First-principles data

the gas-phase dissociative ionization e⁻ + MeNHNH2 → NH2NHCH2⁺ + H + 2 e⁻ (parent molecule: methylhydrazine) was studied in ωB97M-V//ωB97X-D3(BJ), where its minimum energy thermochemically required for the reaction at 0 K equals 9.85 eV.

the gas-phase dissociative ionization e⁻ + Si(NMe2)3(OiPr) → Si(NMe2)2(OiPr)⁺ + NMe2 + 2 e⁻ was studied in ωB97M-V//ωB97X-D3(BJ) (remark: not checked against measurements), where its minimum energy thermochemically required for the reaction at 0 K equals 9.44 eV.

the gas-phase ion-pair formation e⁻ + nPrOH → CH3CH2CHOH⁺ + H⁻ + e⁻ (parent molecule: 1-propanol) was studied in CCSD(T)//ωB97X-D3(BJ) (remark: not checked against measurements), where its minimum energy thermochemically required for the reaction at 0 K equals 9.85 eV.

the gas-phase dissociative ionization e⁻ + Y(OMe)2 → Y(OMe) + OCH3⁺ (rearranged) + 2 e⁻ was studied in B2GP-PLYP-D3(BJ)//ωB97X-D3(BJ) (remark: not checked against measurements), where its minimum energy thermochemically required for the reaction at 0 K equals 11.61 eV.

Within B2GP-PLYP-D3(BJ)//ωB97X-D3(BJ), the gas-phase ion-pair formation e⁻ + SiH(OEt) → Si(OEt)⁺ + H⁻ + e⁻ (remark: not checked against measurements) is found to have a minimum energy thermochemically required for the reaction at 0 K of 8.60 eV.

Within CCSD(T)//ωB97X-D3(BJ), formation of the C2H4⁺ fragment ion via e⁻ + Ru(C2H4) → Ru + C2H4⁺ + 2e⁻ in the gas phase (remark: not checked against measurements; an atom's spin-orbit lowering may be too small) is found to have a minimum energy thermochemically required for the reaction at 0 K of 11.92 eV.

the gas-phase dissociative ionization e⁻ + RuHCl3 → RuHCl2⁺ + Cl + 2 e⁻ was studied in PBE0-D3(BJ)//ωB97X-D3(BJ) (remark: not checked against measurements; a ground state's spin is unsure), where its minimum energy thermochemically required for the reaction at 0 K equals 12.06 eV.

Within CCSD(T)//ωB97X-D3(BJ), the gas-phase dissociative electron attachment e⁻ + GaMe2I → GaMe2⁻ + I (remark: not checked against measurements) is found to have a minimum energy thermochemically required for the reaction at 0 K of 2.37 eV.

Within CCSD(T)//ωB97X-D3(BJ), dissociative ionization of gaseous MnI(CO) to MnI⁺ + CO + 2e⁻ by electron impact (remark: not checked against measurements; spin-contaminated) is found to have a minimum energy thermochemically required for the reaction at 0 K of 8.02 eV.

the gas-phase dissociative ionization e⁻ + Al(iBu)3 → Al(iBu)2 + iBu⁺ (rearranged) + 2 e⁻ was studied in ωB97M-V//ωB97X-D3(BJ) (remark: not checked against measurements), where its minimum energy thermochemically required for the reaction at 0 K equals 9.88 eV.

Within B2GP-PLYP-D3(BJ)//ωB97X-D3(BJ), the gas-phase dissociative ionization e⁻ + BMe(NH2)2 → B(NH2)2 + CH3⁺ + 2 e⁻ (remark: not checked against measurements) is found to have a minimum energy thermochemically required for the reaction at 0 K of 14.16 eV.

Within PBE0-D3(BJ)//ωB97X-D3(BJ), dissociative electron attachment to gas-phase AlOCl2 yielding AlOCl⁻ + Cl (remark: not checked against measurements) is found to have a minimum energy thermochemically required for the reaction at 0 K of 1.59 eV.

the gas-phase dissociative ionization e⁻ + IrCp(CO)(CNMe) → IrCp(CO)⁺ + CNMe + 2 e⁻ (CNMe: methyl isocyanide) was studied in PBE0-D3(BJ)//ωB97X-D3(BJ) (remark: not checked against measurements), where its minimum energy thermochemically required for the reaction at 0 K equals 10.05 eV.

Within CCSD(T)//ωB97X-D3(BJ), dissociative ionization of gaseous RhCl(NH2) to RhCl⁺ + NH2 + 2e⁻ by electron impact (remark: not checked against measurements; a ground state's spin is unsure) is found to have a minimum energy thermochemically required for the reaction at 0 K of 11.51 eV.

Within r2SCAN-D4//ωB97X-D3(BJ), the gas-phase dissociative electron attachment e⁻ + WO2(OH)(OtBu) → WO2(OH)⁻ + OtBu (remark: not checked against measurements) is found to have a minimum energy thermochemically required for the reaction at 0 K of 2.85 eV.

electron-induced dipolar dissociation (DD) of an isolated LaO molecule into La⁺ and O⁻ was studied in r2SCAN-D4//ωB97X-D3(BJ) (remark: not checked against measurements; an atom's spin-orbit lowering may be too small), where its minimum energy thermochemically required for the reaction at 0 K equals 11.81 eV.